ZnZr2 [I4/mmm, #139] / DFT (PBEsol) / magnetic moment per atom 0.00 μB per atom
NiO4Ta [I4_1md, #109] / r²SCAN+U / magnetic moment per atom 0.17 μB per atom
BN4Zr6 [C2/m, #12] / DFT (r2SCAN) / magnetic moment per atom 0.00 μB per atom
BaFe2La2O7 [I4/mmm, #139] / DFT (r2SCAN) / magnetic moment per atom 0.00 μB per atom
Pd4Ag3 [Immm] / DFT (r2SCAN) / magnetic moment per atom 0.00 μB per atom
Mo2O8ScZn3 [P-1, #2] / r²SCAN+U / magnetic moment per atom 0.00 μB per atom
IrLi4O5 [I4/m, #87] / DFT (r2SCAN) / magnetic moment per atom 0.00 μB per atom
InLiS4Zn2 [I-42m, #121] / HSE06+D3 / magnetic moment per atom 0.00 μB per atom
germanium(IV) oxide [P-31m, #162] / r²SCAN+U / magnetic moment per atom 0.00 μB per atom
Ho6O12Pu [R-3, #148] / DFT (r2SCAN) (remark: 4f moments left out; the magnetic order is undecided) / magnetic moment per atom 0.11 μB per atom
B6Fe21Mn2 [Fm-3m, #225] / DFT (r2SCAN) (remark: the magnetic order is undecided) / magnetic moment per atom 1.45 μB per atom
O6SbScZn2 [R3, #146] / r²SCANh / magnetic moment per atom 0.00 μB per atom